Simulation summary

At the DFT (r2SCAN) level, Co<sub>8</sub>B (110) (space group Fm-3m, #225) shows a WF of 4.61 eV.
At the DFT (PBEsol) level, the (10-10) surface of Co3Ni4B3 (space group P63mc) shows a WF of 4.93 eV.